Computed values

| Compound | System | Method | Remark | Result |
|---|---|---|---|---|
| chromium at the coincidence-lattice interface between the (001) faces of Mo and TiN | one solute atom per 0.79 nm², matched at 8:9 surface cells, rotated by 45°, TiN strained by -0.7% and -0.7% | DFT-r2SCAN | not checked against measurements; an idealized interface, with no sites tried inside the TiN | surface segregation energy, substitutional solute in bulk Mo to the TiN fracture surface, negative if bound 1.86 eV |
| Co at the Mo(110)/Ti(0001) coincidence interface | one solute atom per 1.05 nm², matched at 15:14 surface cells, rotated by 0.4°, Ti strained by 1.4% and -0.6% | DFT-r2SCAN | not checked against measurements; an idealized interface, with no sites tried inside the Ti; the partner has distorted; the host has moments that may be an artifact | surface segregation energy of the solute at the Ti fracture surface relative to a substitutional site in bulk Mo (negative = favorable) -0.48 eV |
| Ar at the Σ5 (210)[001] symmetric tilt grain boundary in bcc Mo | one solute atom per 0.89 nm² | DFT-r2SCAN | not checked against measurements | E$_{seg}$^FS (substitutional site in bulk Mo → as-cleaved surface site, negative = bound) -8.66 eV |
| Mg at the Mo(110)/bcc Ta(110) coincidence interface | one solute atom per 0.63 nm², matched at 9:8 surface cells, rotated by 19.5°, Ta strained by 1.1% and 1.1% | DFT-r2SCAN | not checked against measurements; an idealized interface, with no sites tried inside the Ta; an atom of the conductor has entered the other material | surface segregation energy of the solute at the Ta fracture surface relative to a substitutional site in bulk Mo (negative = favorable) -1.19 eV |
| Ni at the Mo(110)/Ru(0001) coincidence interface | one solute atom per 1.05 nm², matched at 15:16 surface cells, rotated by 24.7°, Ru strained by 3% and 0.9% | DFT-r2SCAN | not checked against measurements; an idealized interface, with no sites tried inside the Ru | surface segregation energy of the solute at the Ru fracture surface relative to a substitutional site in bulk Mo (negative = favorable) -0.25 eV |